crystal  space group  theory  result
GeS  R3m  HSE06 with spin-orbit coupling where it matters, at 300 K  hole density-of-states effective mass (HSE06) 1.28 m₀
RuAl3  Pm-3m  r²SCAN  heat of formation -0.41 eV atom⁻¹
CdInGaSnP4  P222  HSE  computed min. direct gap 1.11 eV
CdCl2-type MnCl2  -  r²SCAN+U+rVV10  net magnetization 0.00 μ_B/atom
Nd2Zn5Ge4  Amm2  r²SCAN  volume 19.1 Å^3/atom
Cu10Mn2S7  Cc  r²SCAN  volume 15.9 Å^3/atom
YAlGe  Cmcm  r²SCAN, with independent particles  imaginary part of the film's refractive index at 365 nm 3.10; real part of the film's complex refractive index at 365 nm 2.87
alpha-Hg2MoO4  C2/c  r²SCAN+rVV10  computed E_gap 1.90 eV